DFT results

We ran RPBE on Cl at the Σ9 (114)[1-10] symmetric tilt grain boundary in fcc Cu (one solute atom per 1.08 nm²) (remark: only its sign in r2SCAN was checked against measurements) and found that its solute-induced change in the work of separation per solute atom in the Rice-Wang model, lowest-energy site on either fracture surface (negative = embrittling) is -3.12 eV.
We ran r2SCAN on N at the (20-21)[1-210] symmetric tilt grain boundary in hcp Ru (one solute atom per 0.72 nm²) (remark: only its sign was checked against measurements; the host has moments that may be an artifact) and found that its solute-induced change in the work of separation per solute atom in the Rice-Wang model, lowest-energy site on either fracture surface (negative = embrittling) is -1.65 eV and its ΔW$_{sep}$ (solute at its lowest-energy fracture-surface site) is -0.37 J m-2.
We ran RPBE on Al at the Mo(110)/TiN(111) coincidence interface with Ti-terminated TiN (one solute atom per 0.98 nm², matched at 14:13 surface cells, rotated by 0.8°, TiN strained by 0.2% and -2.7%) (remark: the same calculation in r2SCAN missed its lab check; an idealized interface, with no sites tried inside the TiN) and found that its Rice-Wang change in cleavage work per impurity atom (negative when embrittling), impurity left on the TiN side of the cleaved interface is 0.67 eV.
When C segregated at the Σ9 (221)[1-10] symmetric tilt grain boundary in fcc Rh (one solute atom per 0.87 nm²) is calculated with RPBE (remark: only its sign in r2SCAN was checked against measurements), the solute-induced change in the work of separation per solute atom in the Rice-Wang model, lowest-energy site on either fracture surface (negative = embrittling) is -0.32 eV.
We ran RPBE+D4 on interstitial O at the coincidence interface of B20 CoSi(001) with two sheets of graphene (one solute atom per 0.77 nm², matched at 4:15 surface cells, rotated by 15°, graphene strained by 0.8% and -3%) (remark: the same calculation in r2SCAN missed its lab check; an idealized interface, with no sites tried inside the graphene; the interface was relaxed in a higher electronic state; the host has moments that may be an artifact) and found that its Rice–Wang ΔW$_{sep}$ per solute atom (solute on the graphene fracture surface, < 0 if embrittling) is 3.57 eV.
When interfacial C at coincident Ru(0001)/3C-SiC(111) (Si-terminated) (one solute atom per 0.76 nm², matched at 4:3 surface cells, rotated by 30°, SiC strained by 1.4% and 1.4%) is calculated with r2SCAN (remark: this method missed its lab check; an idealized interface, with no sites tried inside the SiC), the Δ(2γ_int) per solute atom in the Rice-Wang model, solute on the Ru fracture surface (negative = embrittling) is -1.08 eV and the change in work of separation per unit area (solute on the Ru fracture surface) is -0.23 J m-2.
When grain-boundary Si in bcc Mo, S3 (112)[1-10] symmetric tilt boundary (one solute atom per 0.73 nm²) is calculated with RPBE (remark: only its sign in r2SCAN was checked against measurements), the solute-induced change in the work of separation per solute atom in the Rice-Wang model, lowest-energy site on either fracture surface (negative = embrittling) is -1.13 eV.
We ran r2SCAN on P at the coincidence interface of Ir(111) with cubic (3C) SiC(111) terminated by Si (one solute atom per 0.77 nm², matched at 4:3 surface cells, rotated by 30°, SiC strained by 1.9% and 1.9%) (remark: this method missed its lab check; an idealized interface, with no sites tried inside the SiC; the conductor would break within itself first) and found that its Δ(2γ_int) per solute atom in the Rice-Wang model, solute on the Ir fracture surface (negative = embrittling) is -2.13 eV and its change in work of separation per unit area (solute on the Ir fracture surface) is -0.44 J m-2.
We ran RPBE on fluorine atom occupying an interstitial hole at the Σ3 (111)[1-10] symmetric tilt CSL boundary in CsCl-structure RuAl (one solute atom per 0.62 nm²) (remark: not checked against measurements; the fracture surfaces are metastable) and found that its solute-induced change in the work of separation per solute atom in the Rice-Wang model, lowest-energy site on either fracture surface (negative = embrittling) is -2.82 eV.
When O at the (10-11)[1-210] symmetric tilt grain boundary of hcp Ti (one solute atom per 0.78 nm²) is calculated with r2SCAN (remark: only its sign was checked against measurements; the host has moments that may be an artifact), the solute-induced change in the work of separation per solute atom in the Rice-Wang model, solute staying where cleavage leaves it (negative = embrittling) is -0.10 eV and the work of separation with solute minus that without, per area (solute not moved to another surface site after cleavage) is -0.02 J m-2.
We ran RPBE on B segregant at the N-terminated Rh(111)/WC-type TaN(0001) coincidence interface (one solute atom per 1.00 nm², matched at 16:13 surface cells, rotated by 13.9°, TaN strained by 1.5% and 1.5%) (remark: the same calculation in r2SCAN missed its lab check; an idealized interface, with no sites tried inside the TaN; the fracture surfaces are metastable) and found that its Δ(2γ_int) per solute atom in the Rice-Wang model, solute on the Rh fracture surface (negative = embrittling) is -0.03 eV.
When Si substituting for Ni at the Σ3 (112)[1-10] symmetric tilt grain boundary in NiAl with the CsCl structure (one solute atom per 0.80 nm²) is calculated with RPBE (remark: not checked against measurements), the solute-induced change in the work of separation per solute atom in the Rice-Wang model, lowest-energy site on either fracture surface (negative = embrittling) is -1.45 eV.
We ran RPBE on interstitial F at the coincidence interface of Al-terminated θ-CuAl2(001) with O-terminated α-quartz SiO2(0001) (one solute atom per 1.08 nm², matched at 3:5 surface cells, rotated by 15°, SiO2 strained by 3.5% and -0.4%) (remark: the same calculation in r2SCAN missed its lab check; an idealized interface, with no sites tried inside the SiO2; the partner has distorted; the conductor would break within itself first; the fracture surfaces are metastable; the bare oxygen-rich face may have a lower form) and found that its Rice-Wang change in cleavage work per impurity atom (negative when embrittling), impurity left on the CuAl$_2$ side of the cleaved interface is 0.36 eV.
We ran rev-vdW-DF2 on Si solute at the Rh(111)∥BLG coincidence-lattice interface (one solute atom per 0.81 nm², matched at 13:16 surface cells, rotated by 13.9°, graphene strained by -1.6% and -1.6%) (remark: the same calculation in r2SCAN missed its lab check; an idealized interface, with no sites tried inside the graphene) and found that its Δ(2γ_int) per solute atom in the Rice-Wang model, solute on the Rh fracture surface (negative = embrittling) is -0.02 eV.
When Si at the Σ9 (114)[1-10] symmetric tilt grain boundary in fcc Ir (one solute atom per 1.25 nm²) is calculated with PBEsol (remark: only its sign in r2SCAN was checked against measurements; the parted cell's thin grains changed as it relaxed), the solute-induced change in the work of separation per solute atom in the Rice-Wang model, lowest-energy site on either fracture surface (negative = embrittling) is -0.91 eV.
We ran PBEsol on S_Si at the NiSi$_2$(111)/3C-SiC(111) coincidence interface with Si termination on both sides (one solute atom per 1.13 nm², matched at 9:13 surface cells, rotated by 13.9°, SiC strained by 2.9% and 2.9%) (remark: the same calculation in r2SCAN missed its lab check; an idealized interface, with no sites tried inside the SiC; the conductor would break within itself first; includes a transfer of charge that parted faces wouldn't have) and found that its Rice-Wang change in cleavage work per impurity atom (negative when embrittling), impurity left on the SiC side of the cleaved interface is -2.13 eV.